formula & symmetry & system & functional & result \\
\hline
orthorhombic C3GeSnTa3 & Amm2 & - & HSE06 & density of states within about 0.2 eV of the Fermi level 0.289 states/eV per atom \\
tetragonal CuSc2Zr2 & I4/mmm & at the lattice parameters of Sc2Zr2Ag & TM & density of states within about 0.2 eV of the Fermi level 1.452 states/eV per atom \\
trigonal S3Se2TeZr3 & P3m1 & -0.8% equibiaxial strain in (0001) & LDA & density of states within about 0.2 eV of the Fermi level 0.212 states/eV per atom; energy relative to the unstrained cell 1.411 meV/atom; mean in-plane stress, positive in tension -1.217 GPa \\
orthorhombic SnTi3 & - & - & AM05 & density of states within about 0.2 eV of the Fermi level 1.122 states/eV per atom \\
hexagonal Al2Hf6Pt & P-62m & -2% equibiaxial strain in (11-20) & optB86b-vdW & density of states within about 0.2 eV of the Fermi level 0.845 states/eV per atom \\
trigonal CaLa2Se3 & P-3m1 & - & MS0 & density of states within about 0.2 eV of the Fermi level 0.362 states/eV per atom \\
orthorhombic FrO2Pd & Cmcm & - & r2SCAN+D3(BJ) & density of states within about 0.2 eV of the Fermi level 0.675 states/eV per atom \\
VHfCN & I-4m2 & on the lattice of TiHfCN & r2SCAN & density of states within about 0.2 eV of the Fermi level 0.445 states/eV per atom \\